DFT results

Cu2CsAtCl2 [No. 11] was studied in r2SCAN+rVV10, where its atomic volume equals 28.1 Å³ per atom.
Within r2SCAN+U+rVV10, Rb2Fe2I7 [Cm] is found to have an atomic volume of 45.5 Å³ per atom.
Within r2SCAN+rVV10, Y8ZnGe3Te4 [R-3m] is found to have an atomic volume of 27.3 Å³ per atom.
Within r2SCAN+rVV10, LaZrSb [P4/nmm] is found to have an atomic volume of 28.1 Å³ per atom.
Within r2SCAN+rVV10, AgLi2RbBr4 [No. 121] is found to have an atomic volume of 28.4 Å³ per atom.
Within r²SCAN, SnHfRu2 [No. 123] is found to have an atomic volume of 16.4 Å³ per atom.
YHf3 [P63/mmc] was studied in r²SCAN, where its atomic volume equals 24.4 Å³ per atom.
Within r²SCAN, PtPd8Ca2Sr [No. 166] is found to have an atomic volume of 18.6 Å³ per atom.
Within r²SCAN, Ni3VNb [No. 63] is found to have an atomic volume of 12.5 Å³ per atom.
Ga2CuIr [No. 67] was studied in r²SCAN, where its atomic volume equals 13.6 Å³ per atom.
Er3ONS2 [No. 12] was studied in r²SCAN, where its atomic volume equals 18.7 Å³ per atom.
MoHfGe [No. 62] was studied in r²SCAN, where its atomic volume equals 17.1 Å³ per atom.